Simulation summary

WC predicts that Pb2SSe (P4/mmm, tetragonal) (+3% strain along [001], no Poisson relaxation) has a lowest zone-centre optic mode frequency (negative when imaginary) of -50.47 cm⁻¹. GGA-PBEsol gives tetragonal ZrOS (P4/nmm) (-1% uniaxial strain along [110]) a lowest zone-centre optic mode frequency (negative when imaginary) of 169.0 cm⁻¹. PET-OMat-S (machine-learned potential) gives CoPtNi2Si4 (Pm) a lowest zone-centre optic mode frequency (negative when imaginary) of 73.06 cm⁻¹. GGA-PBEsol predicts that coesite (SiO2) (C2/c, monoclinic) (biaxially strained by -1.5% in the (001) plane) has a lowest zone-centre optic mode frequency (negative when imaginary) of 79.63 cm⁻¹. MACE-MPA-0 (machine-learned potential) predicts that Sr2LaTaN4 (C2/m) has a lowest zone-centre optic mode frequency (negative when imaginary) of -240.4 cm⁻¹. GGA-PBEsol gives LaAgO2 (R-3m, rhombohedral) (using the NaLaO2 cell parameters) a lowest zone-centre optic mode frequency (negative when imaginary) of -39.24 cm⁻¹. PBE+D3(BJ) gives trigonal Te (uniaxially strained by -1% along [11-20]) a lowest zone-centre optic mode frequency (negative when imaginary) of 79.80 cm⁻¹. GGA-PBEsol gives Mg2SSe (R3m) a lowest zone-centre optic mode frequency (negative when imaginary) of 65.43 cm⁻¹. PET-OMAD-S (machine-learned potential) gives a sheet of SnSeTe (on the lattice of MoSeTe) a lowest zone-centre optic mode frequency (negative when imaginary) of 37.41 cm⁻¹. PET-OMat-S (machine-learned potential) gives GaInAs2 (P3m1, trigonal) a lowest zone-centre optic mode frequency (negative when imaginary) of 43.63 cm⁻¹. PET-OMat-S (machine-learned potential) predicts that NbTi2Hf3N6 (Amm2, orthorhombic) has a lowest zone-centre optic mode frequency (negative when imaginary) of 94.39 cm⁻¹. GGA-PBEsol gives AlScB2N4 (R3m, rhombohedral) a lowest zone-centre optic mode frequency (negative when imaginary) of -53.81 cm⁻¹, a ⟨ε∞⟩ of 6.432, a n∞ (orientational average) of 2.536 and a birefringence (ne − no) of -0.093.